First-principles data

Formula  Case  Functional  Remark  QCC C_Q for In-115 [MHz]
InGaZnO4 in a low-density amorphous state at 4.75 g/cm³  In atom (bonded to 5 O; 3.50 Å from the defect) at interstitial H (charge -1; as a hydroxyl; nearest metals Zn at 2.5 Å, In at 2.6 Å, Zn at 2.6 Å, In at 3.0 Å and Zn at 3.0 Å)  HSE06 on r2SCAN geometries  such values missed their lab check, which had only other elements; a learned potential made the glass; it may ionize in a larger cell; metals trap two of the electrons, and in HSE06 such forms are almost never as stable as charge +1  -84